{"compound": "ZnAu₂F₈", "space_group": "P2₁/c", "system": "Mg-on-Zn substitution, 1/4 substitution", "method": "hybrid DFT (HSE06)", "calculated widest band gap in the vicinity of the Fermi level [eV]": 3.968, "calculated HOMO-LUMO gap [eV]": 3.968}
{"compound": "La₃Ni₂N₃SbP", "space_group": "Cmcm", "method": "vdW-DF2", "remark": "doubtful: it includes the strain energy of another functional's geometry", "formation enthalpy [eV atom⁻¹]": -0.93}